{"compound": "a free-standing (101) film of 8 cation layers cut from polar orthorhombic (Pca21) HfO2", "system": "polar axis c, with 3 × (O added as a peroxide) on each face per 36 Å² cell", "method": "r2SCAN on r2SCAN+rVV10 geometries", "remark": "not checked against measurements", "vacuum level of the positively polarized surface relative to the negatively polarized surface [eV]": -2.19}